DFT results

| crystal | symmetry | case | functional | remark | result |
|---|---|---|---|---|---|
| YGaGe(11-20) surface | P3m1, trigonal | slab thickness = 10.3 Å | HSE06 | doubtful: the cell's symmetry or starting geometry may have kept it from a lower structure | density of states within about 0.2 eV of the Fermi energy 0.314 states/eV per atom |
| Al<sub>6</sub>AsSb<sub>5</sub> | Pmm2, orthorhombic | neutral As<sub>Al</sub> (site 4 of 4), 48 atoms per supercell | DD-RSH-CAM | - | computed largest energy gap near the Fermi level 1.386 eV; computed occupied-unoccupied gap 1.386 eV |
| Mn5Si3-type Y<sub>5</sub>Si<sub>3</sub> | - | Cd<sub>Si</sub>, 1/18 substitution | OFR2 | - | density of states within about 0.4 eV of the Fermi energy 0.667 states/eV per atom |
| Ba<sub>2</sub>CaMoO<sub>6</sub>(010) surface | C2/m, monoclinic | slab thickness = 5.9 Å | HSE12s+SOC | - | computed minimum direct energy gap 3.939 eV |
| Cs<sub>2</sub>AgCuBr<sub>5</sub>Cl | I4mm, tetragonal | - | PBEsol | - | mixing enthalpy with respect to I4/mmm Cs<sub>2</sub>AgCuBr<sub>6</sub> and I4/mmm Cs<sub>2</sub>AgCuCl<sub>6</sub> 1.784 meV atom⁻¹ |
| RbCl<sub>2</sub>F(110) surface | P4/mmm, tetragonal | slab thickness = 11.2 Å | r2SCAN+rVV10 | - | computed minimum direct energy gap 2.799 eV |
| Cs<sub>2</sub>CaZn<sub>2</sub>Se<sub>4</sub> | C2/m, monoclinic | - | HSE06 | - | computed E<sub>g</sub> 2.92 eV |
| Ir<sub>4</sub>Ni(0001) surface | R-3m, rhombohedral | slab thickness = 10.7 Å | HSE06 | - | work function φ 5.61 eV |